Simulation summary

[r2SCAN+rVV10] wurtzite Al₀.₇₅Sc₀.₂₅N with 16.7% Y on the cation sublattice, (0001) growth plane, -3% biaxial strain, disorder represented by a single quasi-random Al₂₈Sc₁₂Y₈N₄₈ supercell: Q_Bader(Al), mean = 2.49 e, Q_Bader(Y), mean = 1.95 e, Q_Bader(Sc), mean = 1.87 e, Q_Bader(N), mean = -2.24 e
[r2SCAN] Σ35 (513)[11-2] symmetric tilt grain boundary in CsCl-type NiAl: shortest Al–Al interatomic distance = 2.62 Å, min. Al-Ni interatomic distance, d_min = 2.27 Å, shortest Ni–Ni interatomic distance = 2.38 Å
[r2SCAN+rVV10] amorphous SiO₂ with 4.1×10¹⁴ OH/cm², reaction [C2H3O2]* + RuCp2 → C5H5* + [C2H3O2]Ru(C5H5) (RuCp2 = bis(cyclopentadienyl)ruthenium) at a full inhibitor layer of acetic acid (bound by AcOH + OH* → C2H3O2* + H2O; 3.4 per nm²), 1.45 nm² supercell (remark: not checked against measurements; from a constrained structure, not a true saddle; one patch of a glass that a learned potential made; the slab has a lower form): ΔE‡ relative to the separated reactants = 3.25 eV, transition-state energy relative to the adsorbed state = 3.93 eV
[transition-state theory with Eckart tunneling on ωB97M-V//ωB97X-D3(BJ)] the gas-phase reaction Si(CH3)3(N(CH3)2) + cyclo[OSiH2OSiH2OSiH2OSiH2] → Si(CH3)3(OSiH2OSiH2OSiH2OSiH2N(CH3)2), second reactant: a molecular model of a siloxane ring of four Si; surface modeled: silica (remark: not checked against measurements): log10 of the bimolecular rate constant in cm³/(molecule·s) at 100 °C (high-pressure limit) = -31.5, log10 of the bimolecular rate constant in cm³/(molecule·s) at 200 °C (high-pressure limit) = -28.6, log10 of the bimolecular rate constant in cm³/(molecule·s) at 300 °C (high-pressure limit) = -26.7, log10 of the bimolecular rate constant in cm³/(molecule·s) at 400 °C (high-pressure limit) = -25.3
[r2SCAN] amorphous InGaZnO4, In atom (with a share of the trapped electrons; neighbours O at 2.13, 2.21, 2.32 and 2.35 Å; nearest metal Zn at 2.89 Å; 3.44 Å from the defect) at an O vacancy holding one H (charge -1; as H on metal; the missing O was bonded to 1 In, 1 Ga and 2 Zn; nearest metals Ga at 1.7 Å, Zn at 2.0 Å, Zn at 2.4 Å, In at 3.1 Å and Ga at 3.2 Å) (remark: such values missed their lab check, which had only other elements; a learned potential made the glass; it may ionize in a larger cell; metals trap two of the electrons, and in HSE06 such forms are almost never as stable as charge +1): ¹¹⁵In quadrupole coupling C_Q (eQV_zz/h) = -178 MHz, EFG asymmetry parameter η = 0.59
[r2SCAN ΔSCF on r2SCAN+rVV10 geometries] distorted form of the adsorbate-free c-TaN(100) surface, Si atom (in C3H9Si; bonded to 3 C, and to Ta of the surface) of reacted SiMe3Cl (split into C3H9Si (on Ta) and Cl (on Ta)), adsorption density 0.65 nm⁻² (remark: not checked against measurements; the thin slab distorts; the surface is metastable, as it has a lower form; the slab is probably too thin, so it may be 0.4 eV off; other products may be lower): Si 2p3/2 XPS chemical shift vs. Si bonded to 3 C and Cl in TMCS vapor with the work function of the adsorbate-free surface added = -4.23 eV, initial-state part of the Si 2p3/2 shift (relative to Si bonded to 3 C and Cl in gaseous SiMe3Cl, after adding the adsorbate-free surface's work function) = -1.80 eV, final-state (screening) part of the Si 2p3/2 shift (relative to Si bonded to 3 C and Cl in gaseous SiMe3Cl, after adding the adsorbate-free surface's work function) = -2.43 eV
[ωB97M-V/SMD//B3LYP-D4] second transition state in the aqueous cleavage of the Si-Ge bond of Si(OSiH3)(GeH3)2-GeH3 (a cluster model of SiGe under its native oxide) by HF, 3 further explicit waters, etchant at 1 mol/L, associative path; at this point: Si-Ge breaks and H transfer: WBI of the Si–Ge bond to the leaving group = 0.15, charge of the central Si in Knizia's intrinsic atomic orbital scheme = 1.11 e, IAO partial charge of the leaving germanium atom = -0.37 e
[r2SCAN+rVV10] bare alpha-Al₂O₃ (0001), surface O atom (bonded to 3 Al, and to Al of the adsorbate; 0.2 Å below the adsorbate-free surface's top heavy atom; one of 3 alike) beside intact adsorbed AlMe2(OiPr), adsorption density 0.73 nm⁻² (remark: at best metastable, as a reacted form is lower): smallest bond length d(O–Al) = 1.78 Å, distance from O to its farthest bonded Al neighbor = 2.01 Å, interatomic distance of the O-Al bond (substrate to adsorbate) = 1.91 Å
[transition-state theory on r2SCAN+rVV10] clean TiN(100) surface, reaction [C4H9S]* + Ru(PhEt)(Et-chd) → [C4H9S]Ru(PhEt)* + Et-chd (Ru(PhEt)(Et-chd) = (1-ethyl-1,4-cyclohexadiene)(ethylbenzene)ruthenium) at a full inhibitor layer of butanethiol (bound by BuSH → C4H9S* + ½ H2; 5.6 per nm²), 1.78 nm² slab cell, gas phase at 10 Pa (remark: not checked against measurements; from a constrained structure, not a true saddle; its electronic state is in doubt; the reference layer relaxed to a lower form; with estimated vibrations): Arrhenius activation energy for reaction from the adsorbed state (250 °C) = 6.41 eV, log10(ν / s⁻¹) of the reaction out of the adsorbed state at 250 °C = 13.9, log10 of the first-order rate constant for reaction of the adsorbed species, in s⁻¹, at 250 °C = -47.9, log10 of the reaction probability at 250 °C = -63.1
[ωB97M-V//ωB97X-D3(BJ)] gaseous GeMe3(NSi2H6), name: (disilylamino)trimethylgermane: cation relaxation energy (E_relaxed − E_neutral geometry) = -0.51 eV
[r2SCAN+rVV10] lone W atom on free-standing graphene with a six-atom hole made by deleting a single ring, at its final position after adsorption: Q_B(W) = 1.36 e, shortest tungsten–carbon distance = 2.16 Å
[r2SCAN-D4//ωB97X-D3(BJ)] appearance of H⁺ from gaseous ZnH(CF₃) under electron impact (co-products: Zn(CF₃) + 2 e⁻) (remark: not checked against measurements): thermodynamic energy threshold E_thr at 0 K = 16.85 eV
[r2SCAN+rVV10] bare Ir(111), reaction NMe2* → MeN=CH2* + H* (ligand's decomposition on a metal; following HNMe2 → NMe2* + H), 1.02 nm² cell (remark: not checked against measurements): reaction energy (ΔE_rxn) = -0.36 eV, reaction energy for forming the product at the most favourable site found = -0.47 eV
[RPBE on rescaled rev-vdW-DF2 geometries] Hf-doped Rh(111) (one substitutional dopant, site 2.2 Å below the surface) (remark: the same calculation in rev-vdW-DF2 missed its lab check on pure metals): substitution energy E_sub (Hf on the Rh site, elemental solid reference states) = -2.92 eV, energy of segregation from the corresponding site 4.3 Å deep to this site (negative if favorable) = -0.56 eV
[HSE06 on r2SCAN+rVV10 geometries] zinc blende GaN with Mg on 12.5% of the cation sites and Zr on 12.5% of the cation sites, stress-free, one quasi-random Ga36Mg6Zr6N48 cell (remark: this method missed its lab check): calculated E_g (counting any defect levels) = 3.0 eV
[r2SCAN+rVV10//ωB97M-V] the gas-phase reaction AlH2F → AlF + H2 (remark: the same calculation in ωB97M-V missed its lab check on main-group barriers): activation enthalpy of an individual reaction step at 298 K = 315.0 kJ/mol